alpha-quartz silica [P3_221, No. 154], (Ge_Si–Hf_Si) defect complex, charge -1, spin 1/2, about C1 symmetry, nucleus: Si with 4 O at 1.59 to 1.64 Å, 3.08 Å from the atom with the most spin
functional: PBEsol on HSE06 geometries
remark: a lower, rearranged state exists; the isotropic part lacks core polarization
isotropic hyperfine interaction with the ²⁹Si nucleus: -22.5 MHz
b(²⁹Si) (A∥ = a + 2b): -2.27 MHz